compound, symmetry, case, method, remark, result
YH3, Fm-3m, +1.2% biaxial strain in the (001) plane, r²SCAN, -, "density of states within about 0.2 eV of the Fermi level 0.053 states/eV per atom; energy relative to the unstrained cell 0.083 meV/atom; mean in-plane stress, positive in tension 0.383 GPa"
ZrTi₂Si₂Ge, Cmmm, -, rev-vdW-DF2, -, density of states within about 0.2 eV of the Fermi level 0.565 states/eV per atom
WReS₂Se₂, P6̄m2, -, r²SCAN+rVV10, -, density of states within about 0.2 eV of the Fermi level 0.306 states/eV per atom; spin polarisation near the Fermi level 62.20 %; largest spin moment on one atom 0.723 μB
MoCo₂Al, Fm3̄m, -, r²SCAN, -, density of states within about 0.2 eV of the Fermi level 0.560 states/eV per atom; mean Fermi velocity 3.149 10⁵ m/s; spin polarisation near the Fermi level 92.12 %; largest spin moment on one atom 1.321 μB
RuMoN₂, P3m1, -, LDA, -, density of states within about 0.2 eV of the Fermi level 0.758 states/eV per atom; mean Fermi velocity 2.080 10⁵ m/s
SrAu₂As₂, P4/nmm, -, revPBE, -, density of states within about 0.2 eV of the Fermi level 0.360 states/eV per atom
TiN, Fm-3m, on the lattice of HfN, r²SCAN, -, density of states within about 0.2 eV of the Fermi level 0.549 states/eV per atom; mean Fermi velocity 5.762 10⁵ m/s
MnP-type NiSi, Pnma, -, PBE, -, density of states within about 0.2 eV of the Fermi level 0.262 states/eV per atom
hcp Hf, P6₃/mmc, -, WC, -, density of states within about 0.2 eV of the Fermi level 0.830 states/eV per atom; mean Fermi velocity 3.479 10⁵ m/s
ε-TiH₂, -, -, RPBE, -, "density of states within about 0.2 eV of the Fermi level 0.373 states/eV per atom; Drude plasma energy (mean over directions) 3.189 eV; Drude plasma energy (in the basal plane) 3.119 eV; Drude plasma energy (along c) 3.325 eV; resistivity times mean free path, ρλ (mean over directions) 15.21 10⁻¹⁶ Ω m²; resistivity times mean free path, ρλ (in the basal plane) 15.93 10⁻¹⁶ Ω m²"
Sn₃SiGe₄, P4̄3m, "+2.4% biaxial strain in (001), no Poisson relaxation", LAK, -, density of states within about 0.2 eV of the Fermi level 0.006 states/eV per atom
Hf₃NiSi₄, Pm, +2.25% isotropic strain within the (010) plane, r²SCAN, -, density of states within about 0.2 eV of the Fermi level 0.493 states/eV per atom
Sn5Ge4Si, Cm, +1% uniaxial strain along [010], r²SCAN, -, "density of states within about 0.2 eV of the Fermi level 0.035 states/eV per atom; energy relative to the unstrained cell 0.740 meV/atom; uniaxial stress, positive in tension 0.907 GPa"
Ga2SeTe2, -, "sheet, on the lattice of Sc2SeTe2", LDA+SOC, -, density of states within about 0.2 eV of the Fermi level 0.503 states/eV per atom
Hf3Ti2N5, R-3m, -, r²SCAN, -, density of states within about 0.2 eV of the Fermi level 0.322 states/eV per atom
V3Co, Pm-3n, -, PBE, doubtful, density of states within about 0.2 eV of the Fermi level 0.778 states/eV per atom